Simulation summary

crystal	symmetry	system	functional	remark	result
Si1 Sn1	P1, triclinic	neutral interstitial H (H(i)), 32-site supercell	r²SCAN	-	density of states within about 0.4 eV of the Fermi level 0.115 states/eV per atom
TiPdGe	P-62m	Sb substituting for Ge (next to 6 Pd and 3 Ti), 1 in 9	PBEsol	-	density of states within about 0.4 eV of the Fermi level 0.607 states/eV per atom
HfTa3O8	I4/mmm	-	PBE	doubtful	density of states within about 0.4 eV of the Fermi level 0.822 states/eV per atom
C2 Nb1 Si1	P3m1, trigonal	Ga dopant on a Si site (GaSi) (site 2 of 4), Ga doping level: 25%	PBE	doubtful: the average over energy may be far from the value at the Fermi level itself, and can even change the other way	density of states within about 0.4 eV of the Fermi level 0.240 states/eV per atom
Nb1 S2 Te2 W1	P3m1, trigonal	Ta dopant on a Nb site (TaNb), Ta doping level: 25%	PBE+D3(BJ)	doubtful: the cells may differ in a second way, such as a distortion that only some of them made, so their differences needn't come from the stated change	density of states within about 0.4 eV of the Fermi level 0.427 states/eV per atom
TaMoN2	P3m1	-	PBEsol	-	density of states within about 0.4 eV of the Fermi level 0.312 states/eV per atom
C2 Cr1 Ti1	R-3m, rhombohedral	-	rev-vdW-DF2	-	density of states within about 0.4 eV of the Fermi level 0.632 states/eV per atom
Hf3Sb	P63/mmc	Pb substituting for Sb, 1 in 6	LDA	-	density of states within about 0.4 eV of the Fermi level 0.988 states/eV per atom
TaNbCo4	F-43m	neutral Nb vacancy, 24-atom cell	PBEsol	-	density of states within about 0.4 eV of the Fermi level 1.430 states/eV per atom; spin polarisation near the Fermi level -11.02 %
Mo3 Pt1 Te8	Pmm2, orthorhombic	-	vdW-DF	-	density of states within about 0.4 eV of the Fermi level 0.394 states/eV per atom
Al1 Mn2 V1	Fm-3m, cubic	Ni dopant on an Al site (Ni(Al)), Ni doping level: 25%	WC	doubtful	density of states within about 0.4 eV of the Fermi level 0.931 states/eV per atom; spin polarisation near the Fermi level -25.89 %; net spin moment of the cell 12.79 μB; largest spin moment on one atom 2.256 μB
Co1 Mn1 Ni6	P4/mmm, tetragonal	-	LDA (VWN)	-	density of states within about 0.4 eV of the Fermi level 1.292 states/eV per atom; spin polarisation near the Fermi level -36.89 %; largest spin moment on one atom 3.026 μB
tetragonal tungsten disilicide	I4/mmm, tetragonal	-	AM05	-	density of states within about 0.4 eV of the Fermi level 0.126 states/eV per atom
Ge1 Pb1	F-43m, cubic	Al dopant on a Pb site (AlPb), Al doping level: 6.25%	PBE	-	density of states within about 0.4 eV of the Fermi level 0.217 states/eV per atom
Mo1 S3 Se1 Ta1	P3m1, trigonal	-	LDA	-	density of states within about 0.4 eV of the Fermi level 0.348 states/eV per atom
Hf1 Mo1 N2	P-6m2, hexagonal	neutral vacancy on the Mo sublattice (VMo), 32-site supercell	r²SCAN	-	density of states within about 0.4 eV of the Fermi level 0.449 states/eV per atom